Computed values

crystal & symmetry & method & enthalpy of mixing ΔH_mix from the R3̄ end members Nb₂O₃ and Ta₂O₃ [meV per atom] \\
\hline
tantalum niobium oxide (TaNb₇O₁₂) & R3 & PBEsol & -17.74 \\